First-principles data

AuBiSr(11-20) in P-6m2, 9.5-Å-thick slab; PET-OMat-S (machine-learned potential); surface energy: 0.5 J/m²
CuInS<sub>2</sub>(100) in Pnma, 6.4-Å-thick slab; SOGGA (remark: doubtful: it includes the strain energy of another functional's geometry); surface energy: 0.4 J/m²
CuPd<sub>3</sub>Zn(010) in Cmcm, 8.3-Å-thick slab; GGA-PBEsol; surface energy: 1.9 J/m²
MgMn2F6 in R-3, (10-11) surface, 9.2 Å film; GGA-PBEsol; surface energy: 0.3 J/m²
AlRuZr(10-10) in P-62m, 14.7-Å-thick slab; PET-OMat-S (machine-learned potential); surface energy: 1.7 J/m²
Sr2Cu2ZnO2S2 in I4/mmm, (100) surface, 7.9 Å film; r²SCAN+D3(BJ)-ATM; surface energy: 1.0 J/m²
Ir4PtAl5 in P4/mmm, (110) surface, 8.3 Å film; MS-B86bl (remark: doubtful: it includes the strain energy of another functional's geometry); surface energy: 2.2 J/m²
RbLiCl2 in P4/nmm, (100) surface, 4.7 Å film; PET-MAD-S 1.6 (machine-learned potential); surface energy: 0.2 J/m²